Calculated properties

Compound  Case  Functional  Remark  d$_{min}$(S–host) [Å]  CN(S)
added sulfur atom in amorphous Ti$_{42}$Si$_{8}$N$_{50}$  averaged over supercells, most stable site in each  r²SCAN  a most stable site has a host atom moved to another place, and a lower one may have been missed; a learned potential made the glass  2.30  4